Computed values

| crystal | symmetry | theory | result |
|---|---|---|---|
| YCoC | P4/mmm | DFT (r2SCAN) | unscreened free-carrier plasma energy ħω_p 2.35 eV; lowest of the three principal unscreened plasma energies 1.80 eV; lowest plasmon energy 16.27 eV; localized surface plasmon resonance quality factor −ε_1/ε_2 at 633 nm 0.01; solar absorptivity of the opaque material 50 %; daylight transmission at 10 nm thickness 28 % |
| Zr2TcPd | Fm-3m | DFT (r2SCAN) | unscreened free-carrier plasma energy ħω_p 5.25 eV; lowest plasmon energy 11.22 eV; localized surface plasmon resonance quality factor −ε_1/ε_2 at 633 nm 0.12; solar absorptivity of the opaque material 40 %; daylight transmission at 10 nm thickness 24 %; average interband ε₂ between 800 and 2500 nm 37 |
| Y3ThP4 | Cmmm | DFT (r2SCAN) | unscreened free-carrier plasma energy ħω_p 3.85 eV; lowest of the three principal unscreened plasma energies 3.77 eV; lowest plasmon energy 1.13 eV; interband absorption onset energy 0.41 eV; width Δ(ħω) of the transparency band above the plasmon 0.37 eV; solar absorptivity of the opaque material 63 % |
| Ni2Pd3Cu | P4/mmm | DFT (r2SCAN) | unscreened free-carrier plasma energy ħω_p 6.09 eV; lowest of the three principal unscreened plasma energies 5.77 eV; localized surface plasmon resonance quality factor −ε_1/ε_2 at 633 nm 0.75; solar absorptivity of the opaque material 28 %; daylight transmission at 10 nm thickness 24 %; spectral extent of optical hyperbolicity 0.00 eV |
| Pd2Zn3Al | C2/c | DFT (r2SCAN) | unscreened free-carrier plasma energy ħω_p 6.37 eV; lowest of the three principal unscreened plasma energies 4.92 eV; lowest plasmon energy 15.55 eV; localized surface plasmon resonance quality factor −ε_1/ε_2 at 633 nm 0.58; solar absorptivity of the opaque material 33 %; daylight transmission at 10 nm thickness 30 % |
| Hf2RuAu3 | P4mm | DFT (r2SCAN) | unscreened free-carrier plasma energy ħω_p 2.88 eV; lowest of the three principal unscreened plasma energies 2.82 eV; lowest plasmon energy 12.31 eV; solar absorptivity of the opaque material 51 %; daylight transmission at 10 nm thickness 22 %; spectral extent of optical hyperbolicity 0.00 eV |
| SrSeBr | Cmce | r2SCAN+rVV10 | unscreened free-carrier plasma energy ħω_p 3.76 eV; lowest of the three principal unscreened plasma energies 0.03 eV; lowest plasmon energy 3.27 eV; interband absorption onset energy 0.87 eV; width Δ(ħω) of the transparency band above the plasmon 1.17 eV; solar absorptivity of the opaque material 64 % |
| Zr2GaSi | Amm2 | DFT (r2SCAN) | unscreened free-carrier plasma energy ħω_p 3.72 eV; lowest of the three principal unscreened plasma energies 2.86 eV; lowest plasmon energy 16.85 eV; solar absorptivity of the opaque material 49 %; daylight transmission at 10 nm thickness 26 %; spectral extent of optical hyperbolicity 0.00 eV |
| ZrVAl6 | P4/mmm | DFT (r2SCAN) | unscreened free-carrier plasma energy ħω_p 2.77 eV; lowest of the three principal unscreened plasma energies 2.25 eV; lowest plasmon energy 16.79 eV; solar absorptivity of the opaque material 47 %; daylight transmission at 10 nm thickness 15 %; spectral extent of optical hyperbolicity 0.00 eV |
| Pd4Pt4In | I4/mmm | DFT (r2SCAN) | unscreened free-carrier plasma energy ħω_p 5.71 eV; lowest of the three principal unscreened plasma energies 5.45 eV; lowest plasmon energy 22.03 eV; localized surface plasmon resonance quality factor −ε_1/ε_2 at 633 nm 0.82; solar absorptivity of the opaque material 26 %; daylight transmission at 10 nm thickness 23 % |
| YHf2Pt2 | I4/mmm | DFT (r2SCAN) | unscreened free-carrier plasma energy ħω_p 3.98 eV; lowest of the three principal unscreened plasma energies 3.80 eV; lowest plasmon energy 13.58 eV; localized surface plasmon resonance quality factor −ε_1/ε_2 at 633 nm 0.00; solar absorptivity of the opaque material 49 %; daylight transmission at 10 nm thickness 33 % |
| BaCa2Mg9 | R-3m | DFT (r2SCAN) | unscreened free-carrier plasma energy ħω_p 3.92 eV; lowest plasmon energy 9.72 eV; localized surface plasmon resonance quality factor −ε_1/ε_2 at 633 nm 1.2; solar absorptivity of the opaque material 25 %; daylight transmission at 10 nm thickness 35 %; spectral extent of optical hyperbolicity 0.00 eV |
| HfCo4Zn | F-43m | DFT (r2SCAN) | unscreened free-carrier plasma energy ħω_p 3.79 eV; lowest plasmon energy 16.11 eV; localized surface plasmon resonance quality factor −ε_1/ε_2 at 633 nm 0.20; solar absorptivity of the opaque material 37 %; daylight transmission at 10 nm thickness 23 %; average interband ε₂ between 800 and 2500 nm 56 |
| Rh12Si5 | I4/m | DFT (r2SCAN) | unscreened free-carrier plasma energy ħω_p 2.88 eV; lowest of the three principal unscreened plasma energies 2.22 eV; lowest plasmon energy 18.81 eV; localized surface plasmon resonance quality factor −ε_1/ε_2 at 633 nm 0.30; solar absorptivity of the opaque material 36 %; daylight transmission at 10 nm thickness 22 % |
| Ca2LaYS4 | P2/m | DFT (r2SCAN) | unscreened free-carrier plasma energy ħω_p 4.18 eV; lowest of the three principal unscreened plasma energies 3.48 eV; lowest plasmon energy 2.11 eV; width Δ(ħω) of the transparency band above the plasmon 0.00 eV; solar absorptivity of the opaque material 54 %; daylight transmission at 10 nm thickness 84 % |
| Ba2YCr3O8 | P4/mmm | r2SCAN+U | unscreened free-carrier plasma energy ħω_p 1.17 eV; lowest of the three principal unscreened plasma energies 0.54 eV; lowest plasmon energy 0.56 eV; interband absorption onset energy 1.31 eV; width Δ(ħω) of the transparency band above the plasmon 0.75 eV; solar absorptivity of the opaque material 83 % |
| Y2AgZnAs2O2 | P-4m2 | DFT (r2SCAN) | unscreened free-carrier plasma energy ħω_p 3.18 eV; lowest of the three principal unscreened plasma energies 0.47 eV; lowest plasmon energy 1.66 eV; width Δ(ħω) of the transparency band above the plasmon 0.00 eV; solar absorptivity of the opaque material 66 %; daylight transmission at 10 nm thickness 87 % |
| YMg4Al2 | Cmmm | DFT (r2SCAN) | unscreened free-carrier plasma energy ħω_p 5.09 eV; lowest of the three principal unscreened plasma energies 4.99 eV; lowest plasmon energy 12.30 eV; localized surface plasmon resonance quality factor −ε_1/ε_2 at 633 nm 0.51; solar absorptivity of the opaque material 32 %; daylight transmission at 10 nm thickness 17 % |
| NiPdZn2 | Fm-3m | DFT (r2SCAN) | unscreened free-carrier plasma energy ħω_p 6.61 eV; lowest plasmon energy 13.45 eV; localized surface plasmon resonance quality factor −ε_1/ε_2 at 633 nm 0.17; solar absorptivity of the opaque material 34 %; daylight transmission at 10 nm thickness 28 %; average interband ε₂ between 800 and 2500 nm 20 |
| RhGaGe | Ima2 | DFT (r2SCAN) | unscreened free-carrier plasma energy ħω_p 6.06 eV; lowest of the three principal unscreened plasma energies 4.99 eV; lowest plasmon energy 17.36 eV; localized surface plasmon resonance quality factor −ε_1/ε_2 at 633 nm 0.59; solar absorptivity of the opaque material 36 %; daylight transmission at 10 nm thickness 32 % |
| Sc3Rh3Ge2As | P-62m | DFT (r2SCAN) | unscreened free-carrier plasma energy ħω_p 3.64 eV; lowest of the three principal unscreened plasma energies 1.71 eV; lowest plasmon energy 17.55 eV; solar absorptivity of the opaque material 48 %; daylight transmission at 10 nm thickness 29 %; spectral extent of optical hyperbolicity 0.00 eV |
| LaRhPb | P-62m | DFT (r2SCAN) | unscreened free-carrier plasma energy ħω_p 2.85 eV; lowest of the three principal unscreened plasma energies 2.68 eV; lowest plasmon energy 12.68 eV; solar absorptivity of the opaque material 47 %; daylight transmission at 10 nm thickness 23 %; spectral extent of optical hyperbolicity 0.00 eV |
| Sc3PtAg2 | Cmmm | DFT (r2SCAN) | unscreened free-carrier plasma energy ħω_p 4.44 eV; lowest of the three principal unscreened plasma energies 4.15 eV; lowest plasmon energy 11.44 eV; localized surface plasmon resonance quality factor −ε_1/ε_2 at 633 nm 0.58; solar absorptivity of the opaque material 40 %; daylight transmission at 10 nm thickness 55 % |
| NbCo4Cu | F-43m | DFT (r2SCAN) | unscreened free-carrier plasma energy ħω_p 3.76 eV; lowest plasmon energy 13.93 eV; localized surface plasmon resonance quality factor −ε_1/ε_2 at 633 nm 0.07; solar absorptivity of the opaque material 38 %; daylight transmission at 10 nm thickness 19 %; average interband ε₂ between 800 and 2500 nm 52 |
| SrCa2Cu9 | R-3m | DFT (r2SCAN) | unscreened free-carrier plasma energy ħω_p 4.25 eV; lowest of the three principal unscreened plasma energies 3.96 eV; lowest plasmon energy 8.79 eV; localized surface plasmon resonance quality factor −ε_1/ε_2 at 633 nm 1.2; solar absorptivity of the opaque material 27 %; daylight transmission at 10 nm thickness 41 % |
| LaRuIrGe2 | I-4m2 | DFT (r2SCAN) | unscreened free-carrier plasma energy ħω_p 4.12 eV; lowest of the three principal unscreened plasma energies 3.18 eV; lowest plasmon energy 14.76 eV; solar absorptivity of the opaque material 51 %; daylight transmission at 10 nm thickness 28 %; spectral extent of optical hyperbolicity 0.00 eV |
| La2ZnGa | Fm-3m | DFT (r2SCAN) | unscreened free-carrier plasma energy ħω_p 3.28 eV; lowest plasmon energy 12.10 eV; localized surface plasmon resonance quality factor −ε_1/ε_2 at 633 nm 0.14; solar absorptivity of the opaque material 38 %; daylight transmission at 10 nm thickness 18 %; average interband ε₂ between 800 and 2500 nm 42 |
| Ca2Au8Sn | C2/m | DFT (r2SCAN) | unscreened free-carrier plasma energy ħω_p 5.50 eV; lowest of the three principal unscreened plasma energies 4.36 eV; lowest plasmon energy 9.44 eV; localized surface plasmon resonance quality factor −ε_1/ε_2 at 633 nm 0.83; solar absorptivity of the opaque material 30 %; daylight transmission at 10 nm thickness 28 % |
| HfNb8 | C2/m | DFT (r2SCAN) | unscreened free-carrier plasma energy ħω_p 5.71 eV; lowest of the three principal unscreened plasma energies 4.87 eV; lowest plasmon energy 10.31 eV; localized surface plasmon resonance quality factor −ε_1/ε_2 at 633 nm 0.31; solar absorptivity of the opaque material 31 %; daylight transmission at 10 nm thickness 25 % |
| WCrPt6 | P4/mmm | DFT (r2SCAN) | unscreened free-carrier plasma energy ħω_p 3.51 eV; lowest of the three principal unscreened plasma energies 2.56 eV; solar absorptivity of the opaque material 35 %; daylight transmission at 10 nm thickness 13 %; spectral extent of optical hyperbolicity 0.00 eV; average interband ε₂ between 800 and 2500 nm 62 |
| WPd6Zn | P4/mmm | DFT (r2SCAN) | unscreened free-carrier plasma energy ħω_p 2.55 eV; lowest of the three principal unscreened plasma energies 1.84 eV; lowest plasmon energy 21.78 eV; solar absorptivity of the opaque material 36 %; daylight transmission at 10 nm thickness 10 %; spectral extent of optical hyperbolicity 0.00 eV |
| Y6Ge2BiTe3 | C2/m | r2SCAN+rVV10 | unscreened free-carrier plasma energy ħω_p 2.92 eV; lowest of the three principal unscreened plasma energies 2.69 eV; lowest plasmon energy 0.79 eV; interband absorption onset energy 0.92 eV; width Δ(ħω) of the transparency band above the plasmon 0.13 eV; solar absorptivity of the opaque material 63 % |